First-principles data

Compound & Space group & Functional & Remark & Lowest photon energy with direct absorption coefficient α$_{dir}$ ≥ 1 μm⁻¹ [eV] & Calculated absorption edge offset above E$_g$ [eV] & Lowest photon energy with direct absorption coefficient α$_{dir}$ ≥ 10 μm⁻¹ [eV] & Linear absorption coefficient (direct transitions, 589 nm) [per μm] & Theoretical maximum power conversion efficiency of a 0.5 μm thick solar cell from direct absorption [%] \\
\hline
EuF3 & Pnma & r²SCAN shifted to the HSE06 gap & - & 5.01 & 0.03 & 5.07 & 0.00 & 0.0 \\
lithium periodate & P2$_1$/c, No. 14 & r²SCAN shifted to the HSE06 gap & - & 4.44 & 0.23 & 4.87 & 0.00 & 0.0 \\
CsSbP2S7 & C2 & r²SCAN+rVV10 shifted to the HSE06 gap & - & 2.93 & 0.16 & 3.02 & 0.00 & 5.1 \\
promethium tungsten oxide (Pm$_6$WO$_{12}$) & R$\bar{3}$, No. 148 & r²SCAN shifted to the HSE06 gap & 4f levels left out & 4.47 & 0.07 & 4.98 & 0.00 & 0.0 \\
CsCdInF6 & Imma & r²SCAN shifted to the HSE06 gap & - & 6.67 & 1.27 & 7.33 & 0.00 & 0.0 \\
ZnLiNaP$_2$O$_7$ & C222$_1$, No. 20 & r²SCAN shifted to the HSE06 gap & - & 7.25 & 0.86 & 7.99 & 0.00 & 0.0 \\
Ga$_4$GeS$_7$ & Pc, No. 7 & r²SCAN shifted to the HSE06 gap & - & 3.53 & 0.26 & 3.91 & 0.00 & 1.3 \\
barium uranium niobium oxide (BaUNbO$_6$) & P$\bar{3}$1c, No. 163 & r²SCAN+U shifted to the HSE06 gap & - & 4.86 & 1.56 & 5.31 & 0.00 & 0.2 \\